{"compound": "Au5La4Ca", "system": "(110)-oriented film, approximately 10 Å thick, {110} in cubic notation, with lithium replacing the outermost calcium", "method": "DFT-PBEsol", "work function [eV]": 2.86}